First-principles data

B2 CoGa, (110) facet / learned potential, on a structure that it relaxed and DFT didn't / ΔE_ads of H* (MLFF energy, MLFF-optimised geometry): -0.40 eV / CH3 adsorption energy from relaxation with a machine-learned potential: 0.75 eV / ΔE_ads(H) − ΔE_ads(CH3) (MLIP energies, MLIP-relaxed geometry): -1.15 eV